We ran HSE06 on CuGaS2(101) (I-42d) on a CuAlS2(101) (I-42d) substrate, fit 3 (remark: this method missed its lab check) and found that its valence band discontinuity ΔEv (positive if higher in CuGaS2) is 0.24 eV and its conduction band discontinuity ΔEc (positive if higher in CuGaS2) is -0.70 eV.
When AlP(110) (F-43m) on a CuGaS2(110) (I-42d) substrate is calculated with r2SCAN+rVV10, the valence band discontinuity ΔEv (positive if higher in AlP) is -0.47 eV.